Simulation summary

orthorhombic FePtPdNi5 (Pmmm, #47), neutral Ni vacancy (VNi) (next to 2 Fe, 8 Ni and 2 Pt), 32-atom cell, from the pure elements; DFT-PBEsol; defect formation enthalpy ΔH_f: 1.85 eV
trigonal Zr3S4Se2 (P-3m1, #164), neutral Zr vacancy (VZr) (next to 6 S), 36-atom cell, from the pure elements; r²SCAN+D3(BJ); defect formation enthalpy ΔH_f: 10.04 eV
BaSn2F5I (Pmma), neutral F vacancy (site 2 of 3), 36-atom cell, from the pure elements; DFT-r2SCAN; defect formation enthalpy ΔH_f: 5.36 eV
Ga8P7As (Cm), neutral Ga vacancy (site 3 of 8), 32-atom cell, from the pure elements; DFT-r2SCAN; defect formation enthalpy ΔH_f: 4.73 eV